DFT results

Formula  Space group  System  Method  Remark  Result
TaNb2Mo5  I4/mmm  (100)-oriented surface, 6.7 Å thick layer  HSE12s  -  average DOS within approximately ±0.2 eV of the Fermi level 0.950 states/eV per atom
Hf2MoPd  P4/mmm  (110)-oriented surface, 9.3 Å thick layer  vdW-DF-cx  -  average DOS within approximately ±0.2 eV of the Fermi level 1.060 states/eV per atom
Ta2W9Mo  -  (10-10) film, about 8 Å thick ({211} on the underlying cubic axes), with Co for the outermost W  DFT (r2SCAN)  -  average DOS within approximately ±0.2 eV of the Fermi level 0.662 states/eV per atom; spin polarisation in the vicinity of the Fermi level -6.89 %; highest spin moment of any atom 1.707 Bohr magnetons
HfRuSi  Pnma  (010)-oriented surface, 8.1 Å thick layer  DFT (PBEsol)  -  average DOS within approximately ±0.2 eV of the Fermi level 0.815 states/eV per atom
MgIrZn2  I4/mmm  -  HISS+SOC  -  average DOS within approximately ±0.2 eV of the Fermi level 0.289 states/eV per atom; Fermi velocity averaged over the Fermi surface 8.099 10⁵ m/s
Zr3Au2Zn4  C2/m  -  r2SCAN+SOC  -  average DOS within approximately ±0.2 eV of the Fermi level 0.625 states/eV per atom
MoGeSi  P4/nmm  (101)-oriented surface, 12.4 Å thick layer  optB88-vdW  -  average DOS within approximately ±0.2 eV of the Fermi level 0.385 states/eV per atom
RuPt5Pd4  P4/mmm  (101) surface, 10.8 Å film  N12  doubtful  average DOS within approximately ±0.2 eV of the Fermi level 1.833 states/eV per atom